DFT results

| crystal | system | method | remark | transition-state energy relative to the separated reactants [eV] | activation barrier relative to the adsorbed state [eV] |
|---|---|---|---|---|---|
| amorphous SiO2 with 4.1 OH per nm² | reaction [C2H2N3]* + Mo(CO)6 → [C2H2N3]Mo(CO)5* + CO at a full inhibitor layer of 1,2,4-triazole (bound by triazole + OH* → C2H2N3* + H2O; 3.4 per nm²), 1.45 nm² cell | rev-vdW-DF2//r²SCAN+rVV10 | not checked against measurements; an unconfirmed saddle; one patch of a glass that a learned potential made; the slab has a lower form | 0.88 | 1.38 |